{"compound": "isolated Mg⁰–W⁰ atom pair", "system": "lowest-energy state found, zero impact parameter, as a function of c.m. collision energy", "method": "scalar-relativistic LDA", "remark": "not checked against measurements", "distance of closest approach r0 at E = 300 eV [Å]": 0.761, "distance of closest approach r0 at E = 1000 eV [Å]": 0.540, "distance of closest approach r0 at E = 3000 eV [Å]": 0.3729}